| Formula | System | Theory | Remark | I–Si distance to the 3 nearest Si neighbors [angstrom] | I–Si stretching force constant for the 3 nearest Si neighbors [eV/Å²] | 4th shortest I–Si interatomic distance [angstrom] | Spring constant along the line from iodine to the 4th closest silicon atom [eV/Å²] |
|---|---|---|---|---|---|---|---|
| Si | I(Si) center, q = +2, 1 unpaired spin | HSE06 hybrid DFT | from a small supercell, whose images affect the defect strongly | 2.77 | 0.6 | 2.78 | 1.6 |